vdW-DF-cx gives BiAg3Ca4 (R-3m) a calculated band-gap energy of 0.00 eV.